Calculated properties

DFT-PBEsol gives the (10-10) surface of indium gallium nitride In2GaN3 (No. 164) (11.0 Å thick film) a work function of 5.1 eV.

TM predicts that CuO (I4/m) has a density of states within about 0.4 eV of the Fermi level of 0.544 states/eV per atom.

DFT-PBEsol predicts that SbSc4Se2Te (No. 10) has a formation energy of -1.4 eV/atom.

SevenNet-0 (machine-learned potential) predicts that the calcium yttrium sulfide CaYS2 (No. 194) (remark: without LO-TO splitting) has a highest zone-center phonon frequency of 277 cm-1.

DFT-r2SCAN gives intermetallic Ti3Ru2Pt (110) (No. 123) (8.8 Å thick film) a mean distance to the nearest neighbour of 2.562 Å, a distance between the film's outermost nuclei of 6.778 Å and a shortest distance between two atoms of 2.424 Å.

DFT-r2SCAN gives Cs2Na2LiBr5 (C2/m) a formation energy of -1.9 eV/atom.

r²SCAN+D3(BJ)-ATM gives intermetallic Sr2MgSn (No. 225) a formation energy of -0.5 eV/atom.

rev-vdW-DF2 predicts that intermetallic PdZn5 (110) (No. 38) (3.5 Å thick film) (remark: doubtful) has a density of states within about 0.2 eV of the Fermi level of 0.370 states/eV per atom.